DFT results

Formula & Space group & Functional & Mean energy of a set of vacancies [eV] \\
\hline
monoclinic Hf$_{4}$CaGe$_{4}$ & P2$_{1}$/c & DFT-r2SCAN & 1.61 \\